With r2SCAN+rVV10, we obtain for Ti2MnNa3Te6 [#12] an occupation n_3d per Mn atom of 5.4, a band center ε_3d − E_VBM of occupied Mn states of -3.54 eV, an occupation n_3d per Ti atom of 2.7, a band center ε_3d − E_VBM of occupied Ti states of -2.21 eV, an occupation n_5s per Te atom of 1.8 and a band center ε_5s − E_VBM of occupied Te states of -11.19 eV.

Calculations on SnPdMg4 [#15] with r²SCAN yield an occupation n_4d per Pd atom of 9.7, an occupied Pd 4d band centre relative to EF of -3.44 eV, an occupation n_5s per Sn atom of 1.8, an occupied Sn 5s band centre relative to EF of -7.45 eV, an occupation n_5p per Sn atom of 4.2 and an occupied Sn 5p band centre relative to EF of -2.56 eV.

Calculations on C5H13N3O4S [#2] with r2SCAN+rVV10 yield an occupation n_2p per C atom of 2.5, a band center ε_2p − E_VBM of occupied C states of -5.81 eV, an occupation n_1s per H atom of 0.5, a band center ε_1s − E_VBM of occupied H states of -7.08 eV, an occupation n_2p per O atom of 5.0 and a band center ε_2p − E_VBM of occupied O states of -4.50 eV.

With r2SCAN+rVV10, we obtain for InKSiSe2S [#12] an occupation n_4p per Se atom of 4.7, a band center ε_4p − E_VBM of occupied Se states of -2.67 eV, an occupation n_3p per S atom of 4.6 and a band center ε_3p − E_VBM of occupied S states of -3.90 eV.

With r²SCAN, we obtain for Cu2AuZn [Pmm2] an occupation n_3d per Cu atom of 9.8, an occupied Cu 3d band centre relative to EF of -2.97 eV, an occupation n_5d per Au atom of 9.8, an occupied Au 5d band centre relative to EF of -5.18 eV, an occupation n_3d per Zn atom of 10 and an occupied Zn 3d band centre relative to EF of -7.82 eV.

With r²SCAN, we obtain for Rh2PdSn4 [C2/m] an occupation n_4d per Rh atom of 8.5, an occupied Rh 4d band centre relative to EF of -2.43 eV, an occupation n_4d per Pd atom of 9.3, an occupied Pd 4d band centre relative to EF of -3.32 eV, an occupation n_5s per Sn atom of 1.4 and an occupied Sn 5s band centre relative to EF of -7.31 eV.

Calculations on Ni3P2O8 [#64] with r2SCAN+U yield an occupation n_3d per Ni atom of 8.2, a band center ε_3d − E_VBM of occupied Ni states of -2.70 eV, an occupation n_3p per P atom of 1.0, a band center ε_3p − E_VBM of occupied P states of -5.74 eV, an occupation n_2p per O atom of 5.1 and a band center ε_2p − E_VBM of occupied O states of -3.47 eV.

With r²SCAN, we obtain for Ga5AuCa6 [#65] an occupation n_5d per Au atom of 9.8, an occupied Au 5d band centre relative to EF of -4.53 eV, an occupation n_4s per Ga atom of 1.6, an occupied Ga 4s band centre relative to EF of -5.83 eV, an occupation n_4p per Ga atom of 2.7 and an occupied Ga 4p band centre relative to EF of -1.47 eV.

Calculations on Pd2CaAs2 [#139] with r²SCAN yield an occupation n_4d per Pd atom of 9.3, an occupied Pd 4d band centre relative to EF of -3.38 eV, an occupation n_4s per As atom of 1.7, an occupied As 4s band centre relative to EF of -11.80 eV, an occupation n_4p per As atom of 3.8 and an occupied As 4p band centre relative to EF of -4.15 eV.

With r2SCAN+rVV10, we obtain for Nb3SBrCl6 [P3m1] an occupation n_4d per Nb atom of 3.9, an occupation n_3p per S atom of 4.3, a band center ε_3p − E_VBM of occupied S states of -2.98 eV, an occupation n_4p per Br atom of 5.3, a band center ε_4p − E_VBM of occupied Br states of -3.45 eV and an occupation n_3p per Cl atom of 5.3.

With r²SCAN, we obtain for Sr3Ge4Si2 [#12] an occupation n_4s per Ge atom of 1.5, an occupied Ge 4s band centre relative to EF of -8.73 eV, an occupation n_4p per Ge atom of 3.2, an occupied Ge 4p band centre relative to EF of -3.06 eV, an occupation n_3p per Si atom of 3.1 and an occupied Si 3p band centre relative to EF of -3.48 eV.

With r²SCAN, we obtain for Hg2Ni2Gd3 [#65] an occupation n_5d per Gd atom of 2.4, an occupied Gd 5d band centre relative to EF of -2.11 eV, an occupation n_4f per Gd atom of 7.1, an occupied Gd 4f band centre relative to EF of -5.42 eV, an occupation n_3d per Ni atom of 8.9 and an occupied Ni 3d band centre relative to EF of -1.91 eV.